DFT results

At the r²SCAN+rVV10 with HSE06 band edges level, P4/nmm LaOCl(001) on R-3m TlSbTe2(10-14) shows an E_v(film) - E_v(substrate) of -3.70 eV and an E_c(film) - E_c(substrate) of 1.79 eV.
According to r²SCAN+rVV10 with HSE06 band edges, a film of P-AuBr(001) on cubic AlP(110) has an E_v(film) - E_v(substrate) of 0.431 eV and an E_c(film) - E_c(substrate) of 0.669 eV.